DFT results

Formula  Symmetry  Theory  Remark  Energy of mixing from Cs2SrSn2Se4 and Cs2SrGe2Se4 in the C2/m structure [meV/atom]
SnSrCs2GeSe4  Cm  revTPSS  doubtful: it includes the strain energy of another functional's geometry  -4.245